formula	space group	case	theory	remark	result
Ba2Rh2Zn	R-3m	(11-20) surface, 4.4 Å film	PBEsol	-	workfunction 2.75 eV
AsAu2KSe4	I222, orthorhombic	-	TASK	-	median of the energy distribution of optical transitions 5.383 eV
Au3Bi5Sb	P31m, trigonal	(10-10)-oriented surface, film thickness 11.7 Å	PBEsol	-	workfunction 4.09 eV
Al3CaGa3Ir	P4mm, tetragonal	-	r2SCAN	doubtful	excess enthalpy over a mechanical mixture of P4/mmm CaIrGa6 and P4/mmm CaIrAl6 -30.24 meV/atom
O3PdTe	P21/m, monoclinic	freestanding sheet, 2 monolayers	mTASK	-	IP 4.33 eV
CInNbTa	P-6m2, hexagonal	-	r²SCAN+SOC	-	average DOS within approximately ±0.4 eV of the Fermi level 0.404 states/eV per atom
La2O6W	P21/c, monoclinic	O-site N (site 2 of 3), 1-in-24 replacement	HSE06	-	calculated max. energy gap near E_F 2.843 eV; calculated HOMO-LUMO energy gap ΔE_HL 2.843 eV; net spin magnetic moment per cell 1 μ_B; largest atomic spin magnetic moment 0.706 μ_B
HfNi6Si4	P-6m2	neutral Ni vacancy (12-fold site), 33-atom cell, from the pure elements	r2SCAN	-	formation energy 1.50 eV
Zn2Hg2SeTe3	Cm	-	PBEsol	-	calculated E_gap 0.00 eV
Ca2TaPt3Si4	C222	Au substituting for Pt (4-fold site), 1 in 9	vdW-DF2	-	substitution energy 1.15 eV
Hg4Se3Te3Zn2	P3m1, trigonal	Zn-site Cu (next to 4 Se), 1-in-6 replacement	MACE-MPA-0 (machine-learned potential)	-	substitution energy 0.93 eV
K3TiCl6	R-3	-	PET-OMat-S (machine-learned potential)	-	G_H 6.55 GPa; Hill Young's modulus E_H 17.25 GPa; elastic stiffness c11 28.04 GPa; elastic stiffness c12 13.34 GPa; elastic stiffness c13 9.87 GPa; elastic stiffness c33 21.06 GPa
InNb2Pd9	P4/mmm, tetragonal	Pd-site Cd (site 4 of 4), 1-in-18 replacement	r2SCAN	-	substitution energy 1.28 eV
V2TaMoS8	P-6m2	-	rVV10	-	average DOS within approximately ±0.4 eV of the Fermi level 0.390 states/eV per atom; spin polarization P close to the Fermi level -25.31 %; largest atomic spin magnetic moment 0.825 μ_B
CuMnSrTe3	P21/m, monoclinic	-	PBEsol	-	polycrystalline longitudinal elastic wave velocity v_l 2.956 km/s; speed of sound (shear waves, polycrystal) 1.451 km/s; θ_D from elastic constants 163.7 K
BaCaCoN2	C2/m, monoclinic	-	PBEsol	-	bulk modulus 60 GPa
HfNi2Si2	I4/mmm	Ta substituting for Hf, 1 in 9	optPBE-vdW	-	average DOS within approximately ±0.4 eV of the Fermi level 0.544 states/eV per atom
CdHg4Se2Te3	I-4m2	(100) surface, 4.5 Å film	MACE-MPA-0 (machine-learned potential)	-	surface energy σ 0.09 J m-2
ordered Cd0.8Zn0.2Te	I-4, tetragonal	(100)-oriented surface, film thickness 5.1 Å	N12-SX	-	IP 5.60 eV
LiCd2GaTe4	I-42m	-	PBEsol+D3(BJ)	-	elastic stiffness c33 50.71 GPa; elastic stiffness c44 18.65 GPa; maximum zone-centre vibrational frequency of the computational cell 354.2 1/cm; Poisson's ratio (Voigt–Reuss–Hill average) 0.352; polycrystalline longitudinal elastic wave velocity v_l 3.222 km/s; speed of sound (shear waves, polycrystal) 1.539 km/s
FeO8SbSr4	Cmmm, orthorhombic	O-site N (next to 1 Fe), 1-in-16 replacement	GW (G0W0 from r²SCAN)	not the ground state	calculated max. energy gap near E_F 2.858 eV; calculated HOMO-LUMO energy gap ΔE_HL 2.858 eV
MnCu2Zn6	C2/m	(100) surface, 10.5 Å film	r2SCAN	not the ground state	workfunction 4.03 eV
AlN3Ti4 MAX phase	-	N-site P (site 2 of 2), doped with 4.17% phosphorus	HSE06	-	calculated HOMO-LUMO energy gap ΔE_HL 0.000 eV
PtTi2	I4/mmm, tetragonal	-	r2SCAN	-	average DOS within approximately ±0.4 eV of the Fermi level 0.643 states/eV per atom